With DFT (PBEsol), we obtain for MgScAu₂Si₂(11-20) surface in P-6m2, #187 (t_film = 6.3 Å) an E_vac − EF of 4.33 eV.

With r2SCAN meta-GGA, we obtain for the (100) surface of RhAu3Cu4 in C2/m (6.0 Å film) an E_vac − EF of 4.97 eV.

Calculations on Y₅ZrSb₆(010) surface in C2/m, #12 (t_film = 12.8 Å) with HSE06 hybrid DFT yield an E_vac − EF of 3.53 eV.

With WC, we obtain for a thin film exposing the (100) face of LaAu₂ZnAl (thickness t ≈ 8 Å) an E_vac − EF of 3.40 eV.

Calculations on a thin film exposing the (100) face of BaPt₄Si₄ (approximately 13 Å thick, indexed in the ordered unit cell, with Ir on the outermost Pt sites) with DFT (PBEsol) yield an E_vac − EF of 4.19 eV.

With DFT-LDA, we obtain for TaCoCuAl(110) surface in P4mm, #99 (t_film = 9.9 Å) an E_vac − EF of 4.64 eV.

Calculations on the (010) surface of ScAsTe in Pnma (5.8 Å film) with DFT-LDA yield an E_vac − EF of 4.78 eV.

With DFT (PBEsol), we obtain for Ti₈In(100) surface in I4/mmm, #139 (t_film = 17.7 Å) an E_vac − EF of 3.38 eV.